DFT results

With optB86b-vdW, we obtain for palladium diantimonide (PdSb2) (No. 58) (+2.4% uniaxial deformation along [010]) an average DOS within approximately ±0.2 eV of the Fermi level of 0.411 states/eV per atom, a total energy per atom referenced to zero strain of 5.362 meV atom⁻¹ and a uniaxial stress (tension positive) of 2.920 GPa.
Calculations on ZrHfNbN3 (P3m1) with DFT-PBEsol (remark: without LO-TO splitting) yield an ω_max(Γ) of 546 1/cm.
With SCAN, we obtain for Ga1 Nb2 Sb3 (No. 115) an average DOS within approximately ±0.2 eV of the Fermi level of 0.259 states/eV per atom.
With DFT-PBEsol, we obtain for Ca3 O1 Si1 (No. 74) (under biaxial strain of -1% in the (001) plane) a min. optical phonon freq. at Γ (imag. as negative) of 19.26 1/cm.
With DFT-PBEsol, we obtain for Bi2 Cd1 O6 Pb1 (No. 146) a min. optical phonon freq. at Γ (imag. as negative) of 81.67 1/cm, a mean high-frequency relative permittivity of 6.804 and an orientationally averaged refractive index in the long-wavelength limit of 2.608.
With DFT (r2SCAN), we obtain for Al3 Pt1 (No. 221) a volumetric mass density of 7.732 g/cm^3, an avg. NN distance r_NN of 2.757 Å, an a-axis lattice constant of 3.899 Å and a mean bond length between the Al site and its 12 nearest neighbours of 2.757 Å.
With MACE-MPA-0 (machine-learned potential), we obtain for CaAu4P2 (R-3m) a formation energy per atom of -0.21 eV atom⁻¹.
With DFT (r2SCAN), we obtain for CaY2Te3 (P-3m1) (remark: doubtful) an intrinsic resistivity at 300 K of 105.1 μΩ cm.
Calculations on cesium hexafluoroaurate (CsAuF6) (No. 148) (under biaxial strain of -1% in the (10-10) plane) with DFT (r2SCAN) yield a total energy per atom referenced to zero strain of 0.392 meV atom⁻¹ and a mean in-plane stress σ_∥ (positive = tensile) of -0.302 GPa.
With DFT (r2SCAN), we obtain for Ir1 Sc2 (No. 139) a volume per atom of 20.1 A^3/atom.
Calculations on Mg2BeHgZn2Te4S2 (P1) with DFT (r2SCAN) yield an electron band mass of 0.18 m_0.
Calculations on Mg2 Pd1 Zr1 (No. 123) with hybrid DFT (HSE06) yield an average DOS within approximately ±0.2 eV of the Fermi level of 0.714 states/eV per atom.